{"formula": "KMoOsO6", "sg": "P-31m", "xc": "GGA-PBEsol", "remark": "doubtful", "energy relative to the P312 order [meV/atom]": -30.95}